Calculated properties

TiAl on AlGaAs2(110) by r2SCAN meta-GGA → interface energy 0.00726 J/m²
Ag on BP(110) by r2SCAN meta-GGA → interface energy 1.88 J/m²
NiSi2 on ZnTe(110) by r2SCAN meta-GGA → interface energy 1.14 J/m²
Tb on Ga2AsSb(001) by r2SCAN meta-GGA → interface energy -3.72 J/m²
MoSi₂/ZnTe (001) stack by r2SCAN meta-GGA → interface energy 2.36 J/m²
HfSi/InAlAs₂ (001) stack by r2SCAN meta-GGA → interface energy 0.682 J/m²
La/InAs (100) stack by r2SCAN meta-GGA → interface energy -4.65 J/m²
Na/SiGe (100) stack by r2SCAN meta-GGA → interface energy -0.0790 J/m²
Dy/GaAs (100) stack by r2SCAN meta-GGA → interface energy -3.62 J/m²
Mo/GaAs (110) stack by r2SCAN meta-GGA → interface energy 1.29 J/m²
interphase boundary between Au and Co by r2SCAN meta-GGA → interface energy 0.851 J/m², work of separation 2.42 J/m²
Sm/AlSb (110) stack by r2SCAN meta-GGA → interface energy -1.28 J/m²
Sc/GaP (100) stack by r2SCAN meta-GGA → interface energy -2.97 J/m²
YAs/CdTe (110) stack by r2SCAN meta-GGA → interface energy 0.628 J/m²
Pt₂Si/AlSb (110) stack by r2SCAN meta-GGA → interface energy 0.193 J/m²
Re/Ge (110) stack by r2SCAN meta-GGA → interface energy 1.61 J/m²
Er/SiGe (110) stack by r2SCAN meta-GGA → interface energy -1.86 J/m²
Cd/BAs (110) stack by r2SCAN meta-GGA → interface energy 1.23 J/m²
Au/InAs (110) stack by r2SCAN meta-GGA → interface energy 0.478 J/m²
C₄₉-TiSi₂/Ga₂AsSb (110) stack by r2SCAN meta-GGA → interface energy 0.861 J/m²
W/AlAs (001) stack by r2SCAN meta-GGA → interface energy 2.15 J/m²
TiSi₂/SiGe (110) stack by r2SCAN meta-GGA → interface energy 1.49 J/m²
Pt₂Si/AlGaAs₂ (110) stack by r2SCAN meta-GGA → interface energy 0.622 J/m²
IrGe/ZnTe (110) stack by r2SCAN meta-GGA → interface energy 1.00 J/m²